Calculated properties

1. Lu2Mo4O15 (P2_1/c): r2SCAN electron effective mass m* 4.50 m_e
2. C8H10BaN4O8 (P-1): r2SCAN+rVV10 shifted to the HSE06 gap long-wavelength refractive index 1.74, optical permittivity ε_opt 3.04, RI at 589 nm 1.78, optical birefringence (λ → ∞) 0.417, birefringence value (Δn) at λ = 589 nm 0.470, Abbe number 27
3. MgMnO2 (P2_1/m): r2SCAN+U B/G ratio 1.72, longitudinal sound velocity v_L 7.94 km/s, v_t 4.55 km/s, average acoustic velocity 5.05 km/s, T_Debye 695 K, κ_min 2.0 W/m·K
4. CsCdBr3 (P63/mmc): r2SCAN+rVV10 band gap pressure coefficient -15.4 meV/GPa, calculated ∂E_g/∂(ln V) 0.28 eV, calculated derivative of the smallest direct gap with respect to ln V 0.28 eV, modulus of hydrostatic compression 17.9 GPa